DFT results

compound  symmetry  theory  K_0 [GPa]  expt.
PbCu2O3  Cmmm  PET-OMat-S (machine-learned potential)  99  -
Sn  Pm-3m  PET-OMAD-S (machine-learned potential)  50  Sn (I41/amd): bulk modulus = 52.9 GPa